strontium lanthanum nitride SrLa4N5 in Immm
functional: r²SCAN
mean Bader charge (Sr): 1.44 e
mean Bader charge (La): 1.80 e
mean Bader charge (N): -1.73 e

Y-Ir-Ga compound Y3Ir2Ga9 in Immm
functional: r²SCAN
mean Bader charge (Y): 1.63 e
mean Bader charge (Ir): -1.35 e
mean Bader charge (Ga): -0.24 e

Zr-Ti-Co compound ZrTiCo4 in F-43m
functional: r²SCAN
mean Bader charge (Zr): 1.45 e
mean Bader charge (Ti): 1.30 e
mean Bader charge (Co): -0.69 e

CsCuScF6 in Imma
functional: r²SCAN+U
mean Bader charge (Cs): 0.95 e
mean Bader charge (Cu): 1.48 e
mean Bader charge (Sc): 2.24 e
mean Bader charge (F): -0.78 e